DFT results

| formula | method | remark | result | expt. |
|---|---|---|---|---|
| film of cubic LiF (100) on orthorhombic SrHfO3 (001), lattice match 2 | r²SCAN+rVV10 with HSE06 band edges | - | barrier height for holes going from LiF to SrHfO3 -3.57 eV; barrier height for electrons going from SrHfO3 to LiF 2.54 eV | - |
| Fd-3m Si(110) on F-43m BP(110) | r²SCAN+rVV10 with HSE06 band edges | - | barrier height for holes going from Si to BP -0.0332 eV; barrier height for electrons going from BP to Si -0.868 eV | - |
| film of orthorhombic BaZnF4 (010) on monoclinic ScAl3N4 (010) [wurtzite (11-20)] | r²SCAN+rVV10 with HSE06 band edges | - | barrier height for holes going from BaZnF4 to ScAl3N4 -3.64 eV; barrier height for electrons going from ScAl3N4 to BaZnF4 -1.51 eV | - |
| Ia-3 Gd2O3(110) on F-43m SiGe(110) | r²SCAN+rVV10 with HSE06 band edges | 4f levels left out | barrier height for holes going from Gd2O3 to SiGe -3.89 eV; barrier height for electrons going from SiGe to Gd2O3 0.489 eV | - |
| film of TiO2 (101) (I4_1/amd) on tetragonal Ba3SiO5 (110) | r²SCAN+rVV10 with HSE06 band edges | - | barrier height for holes going from TiO2 to Ba3SiO5 -0.900 eV; barrier height for electrons going from Ba3SiO5 to TiO2 -2.25 eV | - |
| film of cubic AgBr (100) on monoclinic V2Se9 (110) | r²SCAN+rVV10 with HSE06 band edges | - | barrier height for holes going from AgBr to V2Se9 -0.0261 eV; barrier height for electrons going from V2Se9 to AgBr 0.384 eV | - |
| film of orthorhombic InGaN2 (100) [wurtzite (11-20)] on cubic CsF (110) | r²SCAN+rVV10 with HSE06 band edges | - | barrier height for holes going from InGaN2 to CsF 3.90 eV; barrier height for electrons going from CsF to InGaN2 -1.85 eV | - |
| Fm-3m KF(100) on Pnma Sr2Sn(100) | r²SCAN+rVV10 with HSE06 band edges | - | barrier height for holes going from KF to Sr2Sn -6.66 eV; barrier height for electrons going from Sr2Sn to KF 1.21 eV | - |
| Cmcm Sr3Sn2O7(100) on P-4m2 AlGaAs2(001) [zincblende (100)] | r²SCAN+rVV10 with HSE06 band edges | - | barrier height for holes going from Sr3Sn2O7 to AlGaAs2 -2.95 eV; barrier height for electrons going from AlGaAs2 to Sr3Sn2O7 -0.571 eV | - |
| R-3m Sb2Te3(0001) on R3m KBrO3(11-20) | r²SCAN+rVV10 with HSE06 band edges | - | barrier height for holes going from Sb2Te3 to KBrO3 2.41 eV; barrier height for electrons going from KBrO3 to Sb2Te3 -2.17 eV | - |
| film of SiO2 (110) (I-42d) on orthorhombic CsS (101), lattice match 4 | r²SCAN+rVV10 with HSE06 band edges | - | barrier height for holes going from SiO2 to CsS -3.92 eV; barrier height for electrons going from CsS to SiO2 1.21 eV | - |
| film of cubic GaP (111)B on hexagonal ZnS (0001)A [4H polytype] | r²SCAN+rVV10 with HSE06 band edges | - | barrier height for holes going from GaP to ZnS 0.729 eV; barrier height for electrons going from ZnS to GaP -0.500 eV | the interface of ZnS with GaP: valence band offset 0.83 eV (GaP's edge is the higher) |
| film of trigonal SnS2 (0001) on monoclinic Zn2V2O7 (021) | r²SCAN+rVV10 with HSE06 band edges | - | barrier height for holes going from SnS2 to Zn2V2O7 1.28 eV; barrier height for electrons going from Zn2V2O7 to SnS2 0.112 eV | - |
| film of cubic SrTiO3 (100) on orthorhombic SrBi2Ta2O9 (100) | r²SCAN+rVV10 with HSE06 band edges | - | barrier height for holes going from SrTiO3 to SrBi2Ta2O9 0.120 eV; barrier height for electrons going from SrBi2Ta2O9 to SrTiO3 -0.280 eV | - |
| film of cubic Na2Te (110) on rhombohedral KPrS2 (10-14) | r²SCAN+rVV10 with HSE06 band edges | 4f levels left out | barrier height for holes going from Na2Te to KPrS2 0.488 eV; barrier height for electrons going from KPrS2 to Na2Te 0.132 eV | - |
| F-43m InSb(110) on I4/mmm Sr4P2O(001) | r²SCAN+rVV10 with HSE06 band edges | - | barrier height for holes going from InSb to Sr4P2O 0.795 eV | - |
| film of cubic Li2S (110) on cubic GaN (110) | r²SCAN+rVV10 with HSE06 band edges | - | barrier height for holes going from Li2S to GaN -0.0574 eV; barrier height for electrons going from GaN to Li2S 1.26 eV | - |
| film of cubic BaZrO3 (110) on orthorhombic CaZrO3 (001) | r²SCAN+rVV10 with HSE06 band edges | - | barrier height for holes going from BaZrO3 to CaZrO3 0.169 eV; barrier height for electrons going from CaZrO3 to BaZrO3 -0.784 eV | - |
| film of cubic ZnGa2O4 (110) on cubic ZnTe (110) | r²SCAN+rVV10 with HSE06 band edges | - | barrier height for holes going from ZnGa2O4 to ZnTe -3.15 eV; barrier height for electrons going from ZnTe to ZnGa2O4 -0.764 eV | - |
| Pnma PbCl2(100) on P63mc CdSe(10-10), fit 4 | r²SCAN+rVV10 with HSE06 band edges | - | barrier height for holes going from PbCl2 to CdSe -1.71 eV; barrier height for electrons going from CdSe to PbCl2 1.09 eV | - |
| film of cubic NaBr (100) on rhombohedral GaGeTe (0001) | r²SCAN+rVV10 with HSE06 band edges | - | barrier height for holes going from NaBr to GaGeTe -2.20 eV; barrier height for electrons going from GaGeTe to NaBr 2.33 eV | - |
| film of monoclinic Y2SiO5 (10-1) on rhombohedral RbHoS2 (0001) | r²SCAN+rVV10 with HSE06 band edges | 4f levels left out | barrier height for holes going from Y2SiO5 to RbHoS2 -2.83 eV; barrier height for electrons going from RbHoS2 to Y2SiO5 0.577 eV | - |
| film of tetragonal SnO2 (110) on rhombohedral CuInO2 (01-12) | r²SCAN+rVV10 with HSE06 band edges | - | barrier height for holes going from SnO2 to CuInO2 -2.64 eV; barrier height for electrons going from CuInO2 to SnO2 -1.47 eV | - |
| Fm-3m NaF(100) on Pca21 HfO2(100) | r²SCAN+rVV10 with HSE06 band edges | - | barrier height for holes going from NaF to HfO2 -2.19 eV; barrier height for electrons going from HfO2 to NaF 0.603 eV | - |